Within r2SCAN, SrMgUO5 in C2/c, No. 15 is found to have a hole effective mass m_h* at 11° from the (100) normal of 1.2 m_0, a hole effective mass along b of 2.4 m_0 and a hole eff. mass (11° from c) of 8.4 m_0.
trirutile LiNiFeF6 in P4_2nm, No. 102 was studied in r2SCAN+U, where its basal-plane hole effective mass equals 26 m_0 and its hole mass parallel to the c-axis equals 30 m_0.